CuTlO [Cmcm, no. 63] was studied in SevenNet-0 (machine-learned potential) (remark: doubtful: it relaxed to a cell whose proportions differ from the given one's by over 8%), where its ΔEf equals -0.51 eV per atom.
Within PET-OMat-S (machine-learned potential), Al2FeLa3O9 [P4/mmm, no. 123] (under 12 GPa pressure) is found to have a volume of 10.6 Å3/atom.